Compound & Symmetry & System & Theory & Result & measured \\
\hline
orthorhombic FeZrP & Pnma, orthorhombic & - & r2SCAN & density ρ 7.01 g cm⁻³; atomisation energy per atom 5.56 eV atom⁻¹ & - \\
CsUSbO6 & Imma & - & PBEsol, quasi-harmonic to first order & direction-averaged linear CTE at 300 K from PBEsol 5.0 ppm/K; average linear thermal expansion coefficient from 300 to 1000 K calculated with PBEsol 6.1 ppm/K; thermodynamic Gruneisen parameter γ$_{th}$ from PBEsol at T = 300 K 0.67 & - \\
Hg2ZnF6 & R-3 & - & HSE06 & atomic volume 15.4 Å^3/atom & - \\
trigonal CuSbCl & P$\bar{3}$m1, trigonal & - & HSE06 & calculated electronic band gap 1.37 eV & - \\
orthorhombic HgH$_{2}$ (mercuric hydride) & Cmc2$_{1}$, orthorhombic & - & r2SCAN+D4 & lattice energy 38.6 kJ/mol & - \\
hexagonal CdTe (cadmium(II) telluride) & P6$_{3}$/mmc, hexagonal & - & r2SCAN+rVV10 & calculated electronic band gap 0.00 eV & CdTe (F-43m): band gap = 1.5 eV (bulk) \\
monoclinic Ca$_{2}$B$_{3}$H$_{13}$ & Pm, monoclinic & - & PBE & atomic volume 9.7 Å^3/atom & - \\
triclinic Rh$_{4}$TaHfB$_{4}$ & P1, triclinic & - & r2SCAN & atomic volume 11.5 Å^3/atom & - \\
orthorhombic Cu$_{2}$CsIBr$_{2}$ & Cmcm, orthorhombic & - & r2SCAN & calculated electronic band gap 2.26 eV & - \\
hexagonal Ir$_{2}$ThB$_{2}$ & P6$_{2}$22, hexagonal & - & r2SCAN & density ρ 14.00 g cm⁻³; E$_{compound}$ − E$_{competing}$ phases 40 meV/atom; atomisation energy per atom 7.29 eV atom⁻¹; electronic density of states at the Fermi level N(E$_{F}$) 0.57 per eV per atom & - \\
cubic ArTl$_{2}$F$_{6}$ & Fm$\bar{3}$m, cubic & - & r2SCAN & shear modulus of elasticity 30 GPa; Young's modulus 80 GPa & - \\
cubic Rh$_{3}$U$_{3}$Sb$_{4}$ & I$\bar{4}$3d, cubic & - & PBE & ΔE$_{f}$ -0.52 eV atom⁻¹ & - \\
Cs2Na3InTe4 & C222 & - & PBE & atomic volume 40.5 Å^3/atom & - \\
rock-salt MgS & Fm-3m & - & r2SCAN & net spin moment 0.00 μB per atom & - \\
monoclinic Al$_{2}$Te$_{3}$ (dialuminum tritelluride) & Cc, monoclinic & gap: HSE06, wavelength: 589, thickness: 500 & r2SCAN+rVV10 with independent particles and HSE06's gap, at long wavelengths & static refractive index in the independent-particle approximation 2.71; zero-frequency birefringence at the independent-particle level 0.061 & - \\
orthorhombic PtVSi & Pnma, orthorhombic & - & r2SCAN & net spin moment 0.00 μB per atom & - \\